DFT results

Calculations on La2W4PbSiGe2C2 (I4mm) with PBEsol yield an E_f of -0.24 eV atom⁻¹.
Calculations on W2GeSi (Fm-3m) with LDA yield an E_f of 0.21 eV atom⁻¹.
Calculations on La2MoWN6 (Pm) with BEEF-vdW yield an E_f of -0.94 eV atom⁻¹.
With rVV10, we obtain for V3Ru2Ir (C2/m) (remark: doubtful: it includes the strain energy of another functional's geometry) an E_f of -0.25 eV atom⁻¹.
Calculations on CaZn3S2Se2 (R3m) with LDA yield an E_f of -0.98 eV atom⁻¹.
With MACE-MPA-0 (machine-learned potential), we obtain for Ba2Mg2AlGa5 (C222) an E_f of -0.38 eV atom⁻¹.
Calculations on Li3F2Cl (P-3m1) with HSE06 yield an E_f of -2.57 eV atom⁻¹.
Calculations on NaLi2Se3S6 (Imm2) with MACE-MPA-0 (machine-learned potential) (remark: doubtful: it relaxed to a cell whose proportions differ from the given one's by over 8%) yield an E_f of -0.37 eV atom⁻¹.
With PBEsol, we obtain for In2AlP2As (P-3m1) an E_f of -0.12 eV atom⁻¹.
Calculations on Nb2GaC (R-3m) with HSE06 (remark: doubtful: it includes the strain energy of another functional's geometry) yield an E_f of -0.59 eV atom⁻¹.
Calculations on CsCuAlF6 (C2) with r2SCAN yield an E_f of -3.02 eV atom⁻¹.
With MACE-MPA-0 (machine-learned potential), we obtain for AgZnBiO4 (I-4) (remark: doubtful: it relaxed to a cell whose proportions differ from the given one's by over 8%) an E_f of -0.85 eV atom⁻¹.
Calculations on RbCaH2F (P4/mmm) with PET-MAD-S 1.6 (machine-learned potential) yield an E_f of -1.57 eV atom⁻¹.
Calculations on AgCuZnSiTe4 (I-4) with PBEsol yield an E_f of -0.12 eV atom⁻¹.
With HSE06, we obtain for TiNb2Ru5Al2 (P4/mmm) an E_f of -0.79 eV atom⁻¹.
Calculations on bismuthinite (Bi2S3) with r²SCAN+D3(BJ)-ATM yield an E_f of -0.51 eV atom⁻¹. In experiments on Bi2S3 (Pnma), the formation enthalpy is -34.2 kcal/mol (bismuthinite).
With optB88-vdW, we obtain for Hf2NbTiN4 (Pmm2) (remark: doubtful: it includes the strain energy of another functional's geometry) an E_f of -1.86 eV atom⁻¹.
With LDA, we obtain for MgAl2SeSTe2 (P1) (remark: doubtful: it includes the strain energy of another functional's geometry) an E_f of -0.80 eV atom⁻¹.
Calculations on Ba2SrTeS2 (Cm) with HSE06 yield an E_f of -2.16 eV atom⁻¹.
With vdW-DF2, we obtain for LaAlCO (P63mc) an E_f of -1.74 eV atom⁻¹.
Calculations on PdNiCl6 (R-3) with r2SCAN (remark: not the ground state) yield an E_f of -0.65 eV atom⁻¹.
Calculations on MoWGe2Si2 (C2/m) with r²SCAN+D3(BJ)+SOC yield an E_f of -0.20 eV atom⁻¹.
Calculations on BaMg2Au2 (I4/mmm) with rSCAN (remark: doubtful: it includes the strain energy of another functional's geometry) yield an E_f of -0.65 eV atom⁻¹.
With PET-MAD-S 1.6+D3(BJ) (machine-learned potential), we obtain for LiHg2AlSe4 (I-4) an E_f of -0.75 eV atom⁻¹.